{"compound": "bare (111)-oriented copper surface", "system": "O atom (bonded to P, and to Cu of the surface) of intact adsorbed PO(OMe)3, areal coverage of 1.14 per square nanometer", "method": "r²SCAN ΔSCF on r²SCAN+rVV10 geometries", "remark": "its lab check passed, but had no case like this", "BE(O 1s) relative to the Fermi edge with single-line experimental calibration [eV]": 531.96}
{"compound": "hexagonal palladium silicide", "space_group": "No. 189", "system": "Fe interstitial migration", "method": "r2SCAN", "remark": "not checked against measurements; the whole cell distorts, so it may depend on the cell's size", "barrier to long-range 3D migration [eV]": 2.08, "dissolution energy of Fe at the rate-limiting saddle point (reference: bulk iron) [eV]": 2.81}
{"compound": "p(2×1)-O/W(110) (0.5 ML, threefold hollow)", "system": "adsorbed product of the step MoO2Cl2 → MoO2Cl* + Cl*, areal coverage of 0.88 per square nanometer", "method": "r²SCAN on r²SCAN+rVV10 geometries", "remark": "the product may have lower forms", "work function after adsorption [eV]": 5.56}
{"compound": "HZO", "space_group": "No. 4", "system": "Li in an interstitial position (Li_i), ordered alloy, chemical potentials referenced to the elemental phases", "method": "rev-vdW-DF2 with HSE06 band edges", "remark": "a lower state may be missing; not checked against measurements", "formation energy with the Fermi level at midgap [eV]": -0.45, "ground-state defect charge for EF − EV = Eg/2 [e]": 1}
{"compound": "rutile GeO2 (P42/mnm) with Sn at 6.25% of the Ge positions and a dopant density of 2.2 × 10²¹ /cm³", "system": "without spin-orbit coupling, periodic arrangement of neutral dopant atoms, undoped bulk r2SCAN cell dimensions", "method": "LAK on r²SCAN geometries", "remark": "the same calculation in HSE06 missed its lab check", "calculated doped-minus-undoped band gap difference using the host-like band edges [eV]": 0.155}
{"compound": "Co monomer on Ta(110) with a quarter of the first-layer atoms replaced by Cu", "method": "r²SCAN+rVV10", "remark": "the adatom is metastable, as it's lower once it enters or rearranges the surface; functionals disagree on its spin; the added element's arrangement is assumed", "adatom–Cu bond length (shortest) at the most stable site [angstrom]": 2.37, "vertical distance above the outermost atom of the clean surface, at the minimum-energy site [angstrom]": 1.36, "net Bader charge at the lowest-energy adsorption site [e]": -0.48, "absolute value of the Hirshfeld-projected spin moment on the adatom, most stable site [μ_B]": 1.70}
{"compound": "amorphous In-Ga-Zn-O (In:Ga:Zn = 5:1:3)", "system": "Zn atom (neighbours O at 1.94, 1.94 and 1.98 Å; H at 1.62 Å; nearest metal Zn at 2.85 Å; 1.62 Å from the defect) at an O vacancy holding one H (charge -1; as H on metal; the missing O was bonded to 2 In and 2 Zn; nearest metals In at 1.7 Å, In at 2.0 Å, Zn at 2.3 Å, Zn at 2.9 Å and Ga at 3.6 Å)", "method": "HSE06 on r²SCAN geometries", "remark": "such values missed their lab check; a learned potential made the glass; it may ionize in a larger cell; metals trap two of the electrons, and in HSE06 such forms are almost never as stable as charge +1", "QCC C_Q for Zn-67 [MHz]": 21.2, "quadrupole asymmetry parameter η": 0.81}
{"compound": "an NbOI2-type monolayer of HfOBr2", "system": "in a form with no polar shift, on its own relaxed lattice", "method": "r2SCAN", "remark": "not checked against measurements; it has no polar well", "E − E_polar [meV per 8-atom cell]": 0.0}
{"compound": "Ir(111) with no preadsorbed species", "system": "band of the Mo-O stretch of O bonded to Mo (one mode per cell) at the reacting site after the step MoO2Cl* → MoO2* + Cl* (earlier: MoO2Cl2 dissociates at its bond to Cl), slab model with a cell area of 1.0 nm²", "method": "rev-vdW-DF2", "remark": "not checked against measurements; the product may have lower forms", "infrared intensity I⊥ (per cell, field perpendicular to the surface plane) [km/mol]": 76}
{"compound": "amorphous ternary oxide containing gallium and zinc in a mole ratio of 1 to 1", "system": "O atom (bonded to 2 Ga and 1 Zn; 2.68 Å from the defect) at an O vacancy (charge 0; the missing O was bonded to 3 Ga; nearest metals Ga at 1.5 Å, Ga at 1.9 Å, Ga at 2.1 Å, Zn at 3.2 Å and Zn at 3.6 Å)", "method": "r2SCAN", "remark": "such values missed their lab check; a learned potential made the glass; includes a lasting rearrangement of the glass", "¹⁷O QCC (C_Q) [MHz]": 6.12, "quadrupole asymmetry parameter η": 0.59}
{"compound": "bare bixbyite In2O3(111)", "system": "C atom (bonded to 3 H and Si; C-Si 1.88 Å; one of 2 alike) of intact adsorbed SiMe3(NMe2), coverage 0.56 per nm²", "method": "r²SCAN ΔSCF on r²SCAN+rVV10 geometries", "remark": "its lab check passed, but had no case like this", "BE(C 1s) relative to E_vac of the surface prior to adsorption (single-line experimental calibration) [eV]": 289.86}
{"compound": "amorphous ternary oxide containing indium and zinc in a mole ratio of 1 to 1", "system": "In atom (with a share of the trapped electrons; neighbours O at 2.18, 2.23, 2.25 and 2.60 Å; nearest metal In at 3.07 Å; 1.58 Å from the defect) at an O vacancy with one H 2.2 Å away (charge -1; as H on metal; the missing O was bonded to 2 In and 1 Zn; the metals nearest to the vacant site are In at 1.6 Å, In at 1.8 Å, Zn at 2.3 Å, In at 3.2 Å and In at 3.3 Å)", "method": "r2SCAN", "remark": "a learned potential made the glass; the structure isn't a minimum in HSE06; it may ionize in a larger cell; metals trap two of the electrons, and in HSE06 such forms are almost never as stable as charge +1", "defect-induced increase in the s-electron population of the atom's sphere": 0.17}
{"compound": "cubic nickel monoaluminide", "space_group": "No. 221", "system": "Ir diffusion via vacancies, occupying the Ni lattice site, associated with a missing Ni atom", "method": "RPBE on r²SCAN geometries", "remark": "the same calculation in r2SCAN missed its lab check", "activation energy of diffusion at a fixed vacancy concentration [eV]": 3.08}
{"compound": "Aurivillius-phase strontium bismuth tantalate", "space_group": "No. 36", "system": "Ar in an interstitial position (Ar_i)", "method": "r²SCAN with HSE06 band edges", "remark": "the carriers may be the host's own; a lower state may be missing; a further charge may be stable", "lowest stable defect charge state [e]": 0.00}
{"compound": "alpha-quartz GeO2", "space_group": "P3121", "system": "interstitial H next to interstitial H, charge +1, spin 1/2, about C1 symmetry, nucleus: Ge with 4 O at 1.74 to 2.19 Å, with the most spin", "method": "DD-PBE0 on HSE06 geometries", "remark": "this charge is never the stable one; the isotropic part lacks core polarization", "isotropic ⁷³Ge hyperfine constant [MHz]": -929, "⁷³Ge axial hyperfine parameter b (defined by A∥ = a + 2b) [MHz]": -15.3}
{"compound": "amorphous SiO2 between W(110) electrodes with 1.8 more O per nm²", "system": "added O atom (bonded to 3 W at 1.99 to 2.13 Å; 1.2 Å outside the electrode's outer plane) at interstitial O (1.2 Å outside the electrode's outer plane) in a stack", "method": "LAK ΔSCF on r²SCAN geometries", "remark": "atoms' shifts narrowly missed their lab check; one small model of the interface; the stack has a lower, rebuilt form; the shift's zero is unsure by a few tenths of an eV", "shift in the oxygen 1s core-electron binding energy from its mean between 3 and 5.5 Å from the metal in defect-free amorphous SiO2 [eV]": -2.34}
{"compound": "fluorinated monoclinic HfO2(-111), with 18.3 F per nm²", "system": "C atom (bonded to 2 H, O and C; C-O 1.46 Å, C-C 1.50 Å) of intact adsorbed Si(OEt)4, coverage 0.76 per nm²", "method": "r²SCAN on r²SCAN+rVV10 geometries", "remark": "the surface is metastable, as it has a lower form; a bond of the surface opens", "ground-state q_Bader(C) [e]": 0.43, "Q_Bader of C (final state, incl. core-hole charge) [e]": -0.58, "ΔN_Bader of the adsorbate (core-hole state minus ground state, overestimates charge transfer)": 0.06}
{"compound": "diamond-cubic germanium", "system": "O–N defect pair (O_i–N_Ge), at the measured lattice, charge 0, spin 1/2, about C1 symmetry, nucleus: Ge with 4 Ge at 2.44 to 2.45 Å, 2.45 Å from the atom with the most spin", "method": "HSE06", "Voronoi spin population of the atom [electrons]": 0.046, "s-orbital spin population in the atom's PAW sphere [electrons]": 0.001, "p-orbital spin population in the atom's PAW sphere [electrons]": 0.015, "integrated d spin density inside the atomic PAW sphere [electrons]": 0.004}
{"compound": "(010)-oriented β-Ga2O3 with a hydroxylated surface (terminal OH: 5.8 × 10¹⁴ cm⁻², bridging OH: 5.8 × 10¹⁴ cm⁻²)", "system": "C atom (in C2H6Al; bonded to 3 H and Al; C-Al 1.99 Å) of the adsorbed product of the step O-H* + AlMe3 → O-AlMe2* + CH4, areal coverage of 0.73 per square nanometer", "method": "r²SCAN on r²SCAN+rVV10 geometries", "remark": "the product may have lower forms", "ground-state q_Bader(C) [e]": -0.62, "Q_Bader of C (final state, incl. core-hole charge) [e]": -1.31, "ΔN_Bader of the adsorbate (core-hole state minus ground state, overestimates charge transfer)": 0.13}
{"compound": "gas-phase proton-transfer reaction WF6 + HBr → WBrF5 + HF", "method": "ωB97X-D3(BJ)", "length of the newly formed W–Br bond in the first product [angstrom]": 2.41, "first-product Mayer bond order for the newly created W–Br bond": 1.20, "W Hirshfeld charge (first product) [e]": 0.89, "new H–F bond length in the second product [angstrom]": 0.93, "second-product Mayer bond order for the newly created H–F bond": 0.97}
{"compound": "Pca2₁ Hf0.5Zr0.5O2 with Ge on 6.25% and Ti on 6.25% of the cation sites", "system": "stress-free boundary conditions, one quasirandom Hf14Zr14Ge2Ti2O64 simulation cell, whole-cell polarization switching that swaps polar and spacer layers", "method": "r²SCAN+rVV10", "mean anion–cation relative displacement [angstrom]": 0.438, "path-averaged Z* per anion [e]": -1.93}
{"compound": "β-phase Ga2O3 (C2/m) doped on O sites to Se/(Se + O) = 1.11 at.% (6.3×10²⁰ Se atoms/cm³)", "system": "periodic array of neutral dopants, site next to 3 Ga (1 tetrahedral), undoped r2SCAN lattice, no SOC", "method": "TASK on r²SCAN geometries", "remark": "not checked against measurements", "ratio of free-carrier concentration in the host bands to dopant concentration": 0.00}
{"compound": "cubic zinc telluride", "space_group": "No. 216", "system": "H–Cl defect pair (H_i–Cl_Te), lowest formation energy configuration for each q", "method": "HSE06", "remark": "the pair may not be bound; not checked against measurements", "CTL (+2/0) referenced to the valence band edge, cell volume changed hydrostatically by -1.5% [eV]": 0.393, "CTL (+2/0) referenced to the valence band edge, cell volume changed hydrostatically by +1.5% [eV]": 0.542, "defect level (+2/0) above Ev with -2% biaxial strain in the (001) plane, in the energetically preferred orientation [eV]": 0.238, "defect level (+2/0) above Ev with +2% biaxial strain in the (001) plane, in the energetically preferred orientation [eV]": 0.435, "thermodynamic transition level (+2/0) relative to the valence band maximum, uniaxial stress along [110] giving -1% strain, energetically preferred orientation [eV]": 0.367, "thermodynamic transition level (+2/0) relative to the valence band maximum, uniaxial stress along [110] giving +1% strain, energetically preferred orientation [eV]": 0.460}
{"compound": "CO precursor or reactant on an unpassivated α-Al2O3(1-102) surface", "system": "molecular adsorption, coverage 0.82 nm⁻²", "method": "r²SCAN+rVV10", "E_def,surf [eV]": 0.08, "deformation energy of the adsorbate [eV]": 0.00, "interaction energy between the distorted adsorbate and distorted surface [eV]": -0.80, "nonlocal dispersion contribution to the adsorption energy [eV]": -0.13, "ΔE_ZPE on adsorption [eV]": 0.06, "highest harmonic vibrational frequency of the adsorbate [1/cm]": 2237}